First-principles data

the gas-phase dissociative ionization e⁻ + RuOCl2 → RuOCl + Cl⁺ + 2 e⁻ / B2GP-PLYP-D3(BJ)//ωB97X-D3(BJ) (remark: not checked against measurements; a ground state's spin is unsure) / 0 K thermochemical limit for the reaction 16.63 eV